Simulation summary

Formula	Symmetry	System	Theory	Energy at which optical absorption first reaches 10 per micrometre [eV]	Reflectivity R(λ = 589 nm) [%]	Index of refraction at 589 nm	k at 589 nm	Index of refraction at 193 nm	k at 193 nm	experiment
tetragonal YNbO4	I41/a	-	r²SCAN	4.764	14.52	2.231	0.000	2.510	0.820	-
InSO3H	P-1	-	DD-r2SCANH	5.836	8.505	1.823	0.000	2.171	0.383	-
delafossite silver aluminate	R-3m	+1.5% [11-20] uniaxial strain, lateral dimensions fixed	r²SCAN	3.396	17.57	2.443	0.000	0.919	1.102	-
double perovskite tricalcium tungstate	-	+2.4% [100] uniaxial strain, lateral dimensions fixed	GGA-PBEsol	3.581	16.43	2.364	0.000	2.052	0.326	-
ordered Zn0.5Cd0.5S0.25Se0.5Te0.25	Amm2	-	HSE	3.412	19.18	2.549	0.145	2.446	2.079	-
Y2S2Te	I4/mmm	constrained to the Bi2S2Te lattice	GGA-PBEsol	1.763	36.71	3.965	0.639	1.751	1.719	-
fcc Ar	Fm-3m	-	r2SCAN+D3(BJ)	10.20	2.521	1.377	0.000	1.439	0.000	refractive index 1.29 (solid, 20 K)
In6PAs5	R3	-	r²SCAN	2.050	35.38	3.847	0.565	1.238	2.379	-
InSbSSe2	P3m1	uniaxial strain ∥ [11-20]: -0.5%	OFR2	1.630	45.72	3.993	2.120	1.297	1.608	-
BaCu2Se2	Pnma	-1.5% biaxial strain in the (001) plane	evGW@r2SCAN	2.274	29.80	3.358	0.378	2.366	1.598	-
AgCNSe	Pnnm	constrained to the AgCNS lattice	DD-r2SCANH	4.513	12.32	2.082	0.000	2.199	1.464	-
TiGa4O8	C2/m	-	GGA-PBEsol	3.591	15.12	2.273	0.000	2.138	0.741	-